Calculated properties

According to r2SCAN, YMn2Si2 (Fmmm) has a total magnetic moment per atom of 0.89 μ_B/atom.
According to GW (G₀W₀@r2SCAN), ZnGaInO$_{4}$ (R3m) (at p = 10 GPa) has a computed electronic band gap of 3.48 eV. As measured, ZnGaInO4 (phase not stated) at ambient pressure has a band gap of 3.4 eV.